First-principles data

- gaseous ZrCl3(Me-amd), name: trichloro(N,N'-dimethylacetamidinato)zirconium: ωB97X-D3(BJ) smallest Cl-Zr-N angle 88 degrees, largest Cl-Zr-N angle 143 degrees, N-Zr-N angle 60 degrees